First-principles data

Q: What does rev-vdW-DF2 give for the band of the Si-O stretch of O bonded to Hf and Si (mixed with the Si-O stretch of OH bonded to Si; antisymmetric Hf-O stretch of O bonded to Hf and Si; the lower in wavenumber of 2 such; one mode per cell) at the reacting site after the step O-H* + O-HfCl3* → (O)2HfCl2* + HCl (earlier: HfCl4 binds at O-H and loses Cl as HCl) on OH-terminated amorphous SiO$_{2}$ (4.1 OH nm⁻²) (in-plane cell area of 1.5 nm²) (remark: such values missed their lab check in r2SCAN+rVV10; one small patch, and a learned potential made the glass; the product may have lower forms)?
A: The harmonic wavenumber is 954 cm-1.